Calculated properties

| crystal | symmetry | system | functional | remark | result |
|---|---|---|---|---|---|
| V2N | P-31m | O migration by the interstitial mechanism, at the highest saddle for diffusion within the (001) plane, O next to 4 V | r2SCAN | rough, from a coarse k-mesh | defect relaxation volume 6.2 Å3 |
| HfSiO4 | I41/amd | Al on Si's site next to a vacancy of O, in its lowest form at each charge | DD-r²SCAN | not checked against measurements | relaxation volume (charge state +1, electron reservoir at the VBM) 3.2 Å3; relaxation volume ΔV_rel of the +1 charge state, Fermi energy at the conduction band edge 7.1 Å3; formation energy shift per percent of tensile biaxial (001) strain, q = +1, at EF = EV -52 meV/%; rate of change of the formation energy with uniaxial-stress tensile strain along [100], q = +1, Fermi energy at the valence band edge, lowest value over orientations -98 meV/%; upper limit over orientations of the formation energy vs. tensile strain slope, uniaxial stress along [100], charge +1, Fermi energy at the valence band edge 49 meV/% |